Simulation summary

Ca2TiSiSe2O12 (C2, #5) / hybrid DFT (HSE06) / energy relative to the composition-weighted average of CaTiSeO6 and CaSiSeO6 in their P312 forms 5.912 meV/atom